Simulation summary

| Formula | Space group | Functional | Result |
|---|---|---|---|
| KPdTe | P4/nmm | r2SCAN+rVV10 | calculated E_gap 0.00 eV |
| V₃Ni₁₃Cu₂(010) surface | Cmmm | r²SCAN | work function φ 4.34 eV |